## gaseous InBr3(CO)⁺, doublet, cation of: tribromo(carbonyl)indium
ωB97X-D3(BJ) results
shortest distance from the central indium atom to a ligand bromine atom: 2.366 Å
longest centre–ligand distance r_max(In–Br): 2.506 Å
indium–carbon distance: 2.464 Å
smallest angle between two In–Br bonds at the same In atom: 72 deg
maximum bond angle θ(Br-In-Br): 138 deg
θ_min(Br–In–C): 98 deg